- Cu4RhTa in F-43m, no. 216: r²SCAN N(E) within ~0.4 eV of EF 0.385 states/eV per atom
- beta1-AlCu3 in Fm-3m, no. 225, Hf incorporated on the Al sublattice (Hf_Al), 1 in 8: r²SCAN N(E) within ~0.4 eV of EF 0.308 states/eV per atom
- Ni2HfB2 in I4/mmm, no. 139, Ti incorporated on the Hf sublattice (Ti_Hf), 1 in 5: PBEsol N(E) within ~0.4 eV of EF 0.548 states/eV per atom
- Y4Au3Al in Pmm2, Cd substituting for Au (site 1 of 3), 1 in 12: HSE06 N(E) within ~0.4 eV of EF 0.654 states/eV per atom
- Zn4AuRh3 in Pmmm, no. 47, Ag incorporated on the Au sublattice (Ag_Au), 1 in 4: PBEsol N(E) within ~0.4 eV of EF 0.365 states/eV per atom
- Sc3Co2Ga in P4/mmm, Ni substituting for Co, 1 in 8: PBEsol N(E) within ~0.4 eV of EF 0.590 states/eV per atom, spin polarization P close to the Fermi level 6.16 %, cell spin magnetic moment 2.176 μB, highest spin moment of any atom 0.606 μB
- Ni4La2GeP3 in Cmm2, no. 35: AM05 N(E) within ~0.4 eV of EF 0.544 states/eV per atom
- Mo4TaS6Se4 in Cm, no. 8, Bi incorporated on the Se sublattice (Bi_Se) (site 2 of 4), 1 in 8: r²SCAN N(E) within ~0.4 eV of EF 0.309 states/eV per atom
- La3MgO in Pm-3m, no. 221, neutral Mg-on-La antisite (Mg_La), 40-atom cell: HSE06 N(E) within ~0.4 eV of EF 0.681 states/eV per atom
- InPdSr in Pnma, no. 62, Pt incorporated on the Pd sublattice (Pt_Pd), 1 in 8: r²SCAN N(E) within ~0.4 eV of EF 0.500 states/eV per atom
- Hf3Sc3Ru4Ga2 in I4/mmm: rev-vdW-DF2 N(E) within ~0.4 eV of EF 0.345 states/eV per atom
- Sc4B7C in Pmm2, no. 25, middle pair: MS-B86bl N(E) within ~0.4 eV of EF 0.269 states/eV per atom, defect–defect interaction energy (negative if attractive) 0.121 eV